Calculated properties

AlB3P4 (P-43m) by PET-OMat-S (machine-learned potential) => lowest ω_opt(Γ) (< 0 if imaginary) 213.9 cm-1
In4GaAlN6 (Cm) by GFN1-xTB (tight binding) => volume per atom 16 A^3/atom